Calculated properties

[r2SCAN meta-GGA] Hf2V2CN3 (space group P4/mmm): density of states within about 0.2 eV of the Fermi level = 0.344 states/eV per atom, spin polarisation near the Fermi level = 36.59 %
[DFT (PBEsol)] RbCs2Bi (space group Fm-3m) (remark: without LO-TO splitting): highest zone-center phonon frequency = 64 cm-1
[PET-OMat-S (machine-learned potential)] AlGa3SbAs3 (space group Pm): formation energy = -0.29 eV/atom
[PBEsol0+SOC] LiSc2NbO6 (space group R3): bulk modulus = 118 GPa